Calculated properties

GaN, calcium-for-gallium substitution neighboring an indium-for-gallium substitution, 0 charge state, S = 1/2, symmetry close to C1; PBEsol on HSE06 geometries; N↑ − N↓ summed over all Ca atoms 0.03 electrons; N↑ − N↓ summed over all Ga atoms 0.00 electrons; N↑ − N↓ summed over all In atoms 0.00 electrons; N↑ − N↓ summed over all N atoms 0.97 electrons